When monoclinic Ga<sub>7</sub>AlSb<sub>4</sub>As<sub>4</sub> [Pm] is calculated with G0W0@r2SCAN, the N<sub>v</sub>*K* (holes, G_0W_0) is 2.6, the G₀W₀ quasiparticle hole mass in the direction of smallest mass is 0.08 m₀, the one-shot GW effective mass of holes in the heaviest direction is 11.63 m₀, the assured Fermi surface complexity factor for holes from G0W0 is 2.6 and the assured hole density-of-states effective mass (G0W0) is 0.38 m₀.

When triclinic Hf<sub>7</sub>TiO<sub>16</sub> [P1] is calculated with G0W0@r2SCAN, the N<sub>v</sub>*K* (holes, G_0W_0) is 1.4, the G₀W₀ quasiparticle hole mass in the direction of smallest mass is 1.24 m₀, the one-shot GW effective mass of holes in the heaviest direction is 7.03 m₀, the assured Fermi surface complexity factor for holes from G0W0 is 1.4 and the assured hole density-of-states effective mass (G0W0) is 2.62 m₀.

When tetragonal Cd<sub>2</sub>GeSiAs<sub>4</sub> [I-4] is calculated with G0W0@r2SCAN, the N<sub>v</sub>*K* (holes, G_0W_0) is 1.0, the G₀W₀ quasiparticle hole mass in the direction of smallest mass is 0.17 m₀, the one-shot GW effective mass of holes in the heaviest direction is 0.42 m₀, the assured Fermi surface complexity factor for holes from G0W0 is 1.0 and the assured hole density-of-states effective mass (G0W0) is 0.28 m₀.

When orthorhombic Sc<sub>2</sub>S<sub>3</sub> [Fddd] is calculated with G0W0@r2SCAN, the N<sub>v</sub>*K* (holes, G_0W_0) is 1.6, the G₀W₀ quasiparticle hole mass in the direction of smallest mass is 0.81 m₀, the one-shot GW effective mass of holes in the heaviest direction is 0.97 m₀, the assured Fermi surface complexity factor for holes from G0W0 is 1.6 and the assured hole density-of-states effective mass (G0W0) is 1.23 m₀.

When tetragonal SrPbSeS [P4/mmm] is calculated with G0W0@r2SCAN, the N<sub>v</sub>*K* (holes, G_0W_0) is 2.0, the G₀W₀ quasiparticle hole mass in the direction of smallest mass is 0.10 m₀, the one-shot GW effective mass of holes in the heaviest direction is 0.24 m₀, the assured Fermi surface complexity factor for holes from G0W0 is 2.0 and the assured hole density-of-states effective mass (G0W0) is 0.21 m₀.

When ilmenite-type ZnTiO<sub>3</sub> [R-3] is calculated with G0W0@r2SCAN, the N<sub>v</sub>*K* (holes, G_0W_0) is 7.6, the G₀W₀ quasiparticle hole mass in the direction of smallest mass is 1.54 m₀, the one-shot GW effective mass of holes in the heaviest direction is 1.63 m₀, the assured Fermi surface complexity factor for holes from G0W0 is 6.7 and the assured hole density-of-states effective mass (G0W0) is 5.14 m₀.

When cubic BaZrO3 [Pm-3m] is calculated with G0W0@r2SCAN, the N<sub>v</sub>*K* (holes, G_0W_0) is 4.2, the G₀W₀ quasiparticle hole mass in the direction of smallest mass is 1.96 m₀, the one-shot GW effective mass of holes in the heaviest direction is 1.96 m₀, the assured Fermi surface complexity factor for holes from G0W0 is 3.2 and the assured hole density-of-states effective mass (G0W0) is 3.79 m₀.

We ran G0W0@r2SCAN on monoclinic AlGeO<sub>3</sub> [P2<sub>1</sub>/c] and found that its N<sub>v</sub>*K* (holes, G_0W_0) is 2.8, its G₀W₀ quasiparticle hole mass in the direction of smallest mass is 2.14 m₀, its one-shot GW effective mass of holes in the heaviest direction is 5.62 m₀, its assured Fermi surface complexity factor for holes from G0W0 is 2.7 and its assured hole density-of-states effective mass (G0W0) is 5.44 m₀.